Calculated properties

Within HSE06 on r2SCAN geometries, an In atom (with a share of the trapped electrons; neighbours O at 2.03, 2.16 and 2.19 Å; nearest metal Zn at 2.69 Å; 1.64 Å from the defect) at an O vacancy with one H 3.5 Å away (charge -1; as H on metal; the missing O was bonded to 2 In and 1 Zn; the metals nearest to the vacant site are In at 1.6 Å, Zn at 1.7 Å, Zn at 1.8 Å, In at 3.6 Å and Zn at 4.0 Å) in amorphous In-Ga-Zn-O (In:Ga:Zn = 2:1:2) (remark: such values missed their lab check, which had only other elements; a learned potential made the glass; metals trap two of the electrons, and in HSE06 such forms are almost never as stable as charge +1) is found to have a ¹¹⁵In quadrupole coupling C_Q (eQV_zz/h) of -383 MHz and an asymmetry η_Q of the quadrupole coupling tensor of 0.53. Zn_Ga–B_Ga in GaN (gallium nitride) (charge 0, spin 1/2, about C1 symmetry) was studied in DD-PBE0 on HSE06 geometries, where its net spin magnetization summed over all B sites equals 0.00 electrons, its net spin magnetization summed over all Ga sites equals -0.01 electrons, its net spin magnetization summed over all N sites equals 1.01 electrons and its net spin magnetization summed over all Zn sites equals 0.00 electrons. Within r²SCAN, an O atom (bonded to 3 Ga; 3.05 Å from the defect) at an O vacancy with one H 3.0 Å away (charge -1; as H on metal; the missing O was bonded to 3 Ga; the metals nearest to the vacant site are Ga at 1.0 Å, Ga at 1.8 Å, Ga at 2.5 Å, Ga at 3.0 Å and Ga at 3.2 Å) in amorphous Ga2O3 (remark: not checked against measurements; a learned potential made the glass; metals trap two of the electrons; includes a lasting rearrangement of the glass; without the cell's charged background, about 0.2 eV higher per unit of positive charge; with the core hole its sign may differ) is found to have an O 1s BE shift (initial state only) vs. mean O BE of the defect-free film of -0.17 eV and an O 1s BE shift (initial state only, same atom, defective minus pristine) of 0.05 eV. Within r²SCAN, near-interfacial oxygen vacancy in the GeO₂/Ge(110) system (5.2 Å into the amorphous GeO2 from interface 1, at a site bonded to 2 Ge) (remark: one site in one model; one charge is only metastable; a charge may be bound only by the small cell; the same calculation in HSE06 missed its lab check) is found to have a Fermi energy relative to the Ge VBM at which charge states 0 and -2 are equally stable of 0.56 eV. Ir on Ti's site in tetragonal SrTiO3 (I4/mcm) (charge +1, spin 1, about C1 symmetry, nucleus: O with 1 Ir at 1.88 Å, 1 Ti at 2.13 Å and 2 Sr at 2.68 to 2.69 Å, 1.88 Å from the atom with the most spin) was studied in HSE (remark: some of the distortion may be the host's own), where its p-projected spin magnetization within the atom's PAW sphere equals 0.213 electrons. GB diffusion of Sn in the Σ5 (210)[001] symmetric tilt GB of fcc Rh was studied in GGA-PBEsol (remark: the same calculation in r2SCAN missed its lab check), where its E_a along [001], with any defect formation energy included equals 2.18 eV, its E_a along [12̄0], with any defect formation energy included equals 2.74 eV, its activation energy in the easiest direction minus the bulk value equals -1.57 eV and its E_a,gb(min) − E_a,bulk + ΔE_seg equals -2.27 eV. Within r2SCAN+rVV10, the removal of one surface atom as IrCl3(g) on Ir(100) surface carrying 6.8 adsorbed chlorine atoms per nm², with no termination before adsorption (1.18 nm² cell) (remark: not checked against measurements; an upper bound) is found to have an E_removal (easiest site found, any ligands from the surface) of 8.11 eV. ZrO₂ (zirconium oxide) (P2₁/c, #14) (baddeleyite structure, axes a < b < c, β = 99°, in shear on (110) along [001], other stresses relaxed) was studied in r²SCAN, where its ΔV/V_0 at shear strain γ = 13.1% equals -0.5 %. Within HSE06 on r2SCAN geometries, an O atom (bonded to 3 In and 1 Ga; 2.76 Å from the defect) at an O vacancy holding two H (charge 0; as two H on metals; the missing O was bonded to 1 In, 1 Ga and 1 Zn; nearest metals Ga at 1.8 Å, Zn at 1.9 Å, In at 2.2 Å, Ga at 3.2 Å and Ga at 3.5 Å) in amorphous In-Ga-Zn-O (In:Ga:Zn = 3:2:1) (remark: such values missed their lab check; a learned potential made the glass) is found to have a ¹⁷O quadrupole coupling C_Q (eQV_zz/h) of 2.07 MHz. Within r²SCAN, H interstitial in 4:1:1 (In:Sn:Zn) amorphous In-Sn-Zn oxide (Fermi level at the conduction band minimum, against ½H2) (remark: a learned potential made the glass; not checked against measurements; some of its traps are shallow in r2SCAN, and may ionise in a larger cell) is found to have a site-to-site standard deviation of the formation energy in charge state -1 of 0.53 eV. Within PBEsol on HSE06 geometries, Zr_Hf–Ba_Hf in monoclinic HfO₂ (P2₁/c, #14) (charge -1, spin 1/2, about C1 symmetry, nucleus: O with 2 Hf at 2.00 to 2.07 Å, 1 O at 2.04 Å and 1 Ba at 2.45 Å, 2.04 Å from the atom with the most spin) (remark: this charge is never the stable one) is found to have a ¹⁷O A_iso of -45.6 MHz, an axial component of the ¹⁷O hyperfine tensor, (A∥ − A_iso)/2 of -65.6 MHz, a ¹⁷O quadrupolar coupling constant C_Q of -5.68 MHz and a Voronoi spin population of the atom of 0.403 electrons. An O atom (bonded to 1 Ga and 2 Zn at 1.85 to 1.96 Å) in amorphous In-Ga-Zn oxide (In:Ga:Zn = 1:3:6) (defect-free, quenched sample 5) was studied in r²SCAN (remark: such values missed their lab check; a learned potential made the glass), where its ¹⁷O quadrupole coupling C_Q (eQV_zz/h) equals 4.78 MHz and its asymmetry η_Q of the quadrupole coupling tensor equals 0.68.